First-principles data

Task: estimate the HSE06@PBE result for zinc-blende CdS (F-43m) (+3% biaxial strain in the (111) plane, other dimensions held).
Answer: calculated smallest direct gap 1.670 eV
When unstrained CdS (sphalerite, F-43m) is measured, the band gap is 2.4 eV.

Q: What does r2SCAN meta-GGA give for ZrFe₂C (Fm-3m, No. 225) (on the lattice of TiFe2C)?
A: The calculated smallest direct gap is 0.254 eV.